Computed values

slab model of the monoclinic HfO2 (010) surface (P21/c, free-standing, 6 cation layers), H2O coverage of 2 per 26 Å² on each side
functional: HSE06 on r2SCAN+rVV10 geometries
remark: not checked against measurements; sensitive to the arrangement of H; the k-mesh can miss a band edge
mean electron affinity χ of the two faces, referenced to the bulk conduction band minimum: 1.04 eV